Computed values

* Ta2Mo4CrWN4 (space group I4mm): HSE06 calculated band gap 0.00 eV
* ScAg3As2O8 (space group C2/m), 4 GPa: HSE06 lattice constant a 9.004 Å, lattice constant b 5.685 Å, lattice constant c 7.139 Å, density 5.888 g/cm³, mean distance to the nearest neighbour 1.824 Å, shortest distance from Sc to its first shell of neighbours 2.088 Å
* Rb2GaF5 (space group P4/mmm): PBEsol+D3(BJ) energy of formation -2.83 eV per atom
* Mg4ZnCdS6 (space group C2/m): HSE06 volume 17.8 Å³ per atom
* Ta4Re (space group R-3m): r2SCAN calculated band gap 0.00 eV
* TiSi5C6 (space group R3): GFN1-xTB (tight binding) elastic constant C13 97.62 GPa, elastic constant C33 375.9 GPa, elastic constant C44 84.02 GPa, Poisson's ratio (Hill average) 0.273, longitudinal speed of sound in a polycrystal 10.03 km/s, transverse speed of sound in a polycrystal 5.606 km/s
* PtSO4 (space group I-4): PBEsol bulk modulus 65 GPa
* Sr4SbAs (space group P4/mmm): HSE06 density of states within about 0.2 eV of the Fermi level 0.407 states/eV per atom, shear modulus (Hill average) 17.77 GPa, Young's modulus (Hill average) 44.95 GPa, elastic constant C11 54.08 GPa, elastic constant C12 28.82 GPa, elastic constant C13 12.65 GPa
* CuAlSe2 (space group P3m1): r2SCAN lowest optical phonon at the zone centre (negative if imaginary) 49.47 cm⁻¹
* Sr2PtO4 (space group Cmmm), at the lattice parameters of Ca2PtO4: GW (G₀W₀@HSE06) calculated smallest direct gap 3.900 eV
* TiSnTe4 (space group P3m1), -1.5% biaxial strain in the (0001) plane: r2SCAN+rVV10 lattice constant a 3.913 Å, lattice constant c 13.66 Å, density 6.205 g/cm³, mean distance to the nearest neighbour 2.848 Å, shortest distance from Te to its first shell of neighbours 2.791 Å, longest distance from Te to its first shell of neighbours 2.904 Å
* 2H-Si0.5Ge0.5, applied [11-20]–[0001] shear of +1.2%: LDA energy relative to the unstrained cell 0.435 meV/atom, shear stress 0.551 GPa